{"formula": "monoclinic AuCa2Sr2", "sg": "C2/m, no. 12", "case": "Y_Sr center, 1-in-12 replacement", "xc": "r2SCAN meta-GGA", "remark": "doubtful: the cells may differ in a second way, such as a distortion that only some of them made, so their differences needn't come from the stated change", "substitution energy E_sub [eV]": 0.30}
{"formula": "monoclinic Ba2CaSr6(100)", "sg": "C2/m, no. 12", "case": "18.7 Å thick film", "xc": "HSEsol", "calculated bandgap [eV]": 0.00}
{"formula": "orthorhombic CaGeMg(001)", "sg": "Pnma, no. 62", "case": "4.1 Å thick film", "xc": "DFT (PBEsol)", "calculated minimum vertical band gap [eV]": 0.367}
{"formula": "rutile O2Pb", "case": "Fe_Pb center, 1-in-8 replacement", "xc": "GAM", "calculated energy gap between occupied and unoccupied states [eV]": 0.000}
{"formula": "Ga3AlP3As", "sg": "Pm", "xc": "MS2", "remark": "doubtful: it includes the strain energy of another functional's geometry", "formation energy from the elements [eV per atom]": -0.46}
{"formula": "ZrNb2WN4", "sg": "P3m1", "case": "(11-20) surface, 7.4 Å film", "xc": "r2SCAN meta-GGA", "surface energy per unit area [J/m²]": 2.29}
{"formula": "orthorhombic In3Ir2RhTiZr2", "sg": "Amm2, no. 38", "xc": "r2SCAN meta-GGA", "average bond length from Ti to its 13 closest atoms [Å]": 3.001}
{"formula": "monoclinic Cr5Se2Te6", "sg": "C2/m, no. 12", "case": "neutral Te_Cr center (next to 2 Se and 4 Te), 26-atom simulation cell", "xc": "DFT (PBEsol)", "mean density of states in a window of roughly ±0.4 eV centred on E_F [states/eV per atom]": 0.400, "spin polarization around the Fermi energy [%]": 53.90, "net spin magnetic moment per cell [μB]": 26.04, "maximum local spin moment [μB]": 2.910}
{"formula": "monoclinic Sb2Te5", "sg": "C2/m, no. 12", "case": "free-standing 2D crystal, number of layers: 2", "xc": "rVV10", "E_vac − E_VBM [eV]": 5.08}
{"formula": "tetragonal Ca2FeGe3Ir4", "sg": "P-4m2, no. 115", "case": "neutral Ge_i center, supercell size: 30 atoms, reference: pure elements", "xc": "MACE-MPA-0 (machine-learned potential)", "remark": "not the ground state", "formation energy [eV]": 1.29}
{"formula": "tetragonal BiTeU(100)", "sg": "P4/nmm, no. 129", "case": "8.7 Å thick film", "xc": "HSE06 hybrid DFT", "calculated bandgap [eV]": 0.00}
{"formula": "rhombohedral AlF6Ir(10-10)", "sg": "R-3, no. 148", "case": "7.1 Å thick film", "xc": "r2SCAN meta-GGA", "conduction band minimum below the vacuum level [eV]": 6.53}